Calculated properties

When KHf2V3O12 (R-3c) is calculated with r²SCAN, the D_calc is 4.08 g/cm^3, the signed distance to the hull of all other phases (positive above) is -28 meV atom⁻¹ and the cohesive energy per atom is 6.42 eV atom⁻¹.
When LiLa2CuO2Se2 (P-4m2) is calculated with r²SCAN, the D_calc is 6.06 g/cm^3, the signed distance to the hull of all other phases (positive above) is -8 meV atom⁻¹ and the cohesive energy per atom is 5.47 eV atom⁻¹.